Calculated properties

| Crystal | Symmetry | System | Theory | Remark | Formation energy E_f [eV] |
|---|---|---|---|---|---|
| YScTa₂O₈ | P2 | neutral O interstitial, 24-atom supercell, referenced to the pure elements | DFT (PBE) | - | 1.37 |
| NbW₃S₇Se | Pm | neutral S monovacancy (site 1 of 7), 24-atom supercell, referenced to the pure elements | PET-OMAD-S (machine-learned potential) | doubtful: it includes the strain energy of another functional's geometry | 3.41 |
| marcasite FeS2 | Pnnm | neutral H interstitial, 48-atom cell, Fe-rich | DFT (PBEsol) | - | 1.77 |
| MgHgZn₃S₅ | Cm | neutral Hg-on-Zn antisite defect (site 3 of 3), 30-atom supercell, referenced to the pure elements | PET-OMat-S (machine-learned potential) | - | 1.39 |
| lithium zirconium nitride (Li₂ZrN₂) | P3̄m1 | neutral Zr monovacancy, 45-atom supercell, referenced to the pure elements | DFT (PBEsol) | doubtful: it includes the strain energy of another functional's geometry | 11.39 |
| Pb₂STe | R3̄m | neutral Te-on-Pb antisite defect, 28-atom supercell, referenced to the pure elements | DFT-LDA | doubtful: it includes the strain energy of another functional's geometry | 2.01 |
| SrS2 | I4/mcm | neutral S vacancy, 24-atom cell, S-rich | DFT (PBEsol) | - | 1.14 |
| VTaNbC₃ | P3m1 | neutral vanadium monovacancy, 24-atom supercell, referenced to the pure elements | DFT (PBE) | doubtful: it includes the strain energy of another functional's geometry | 4.29 |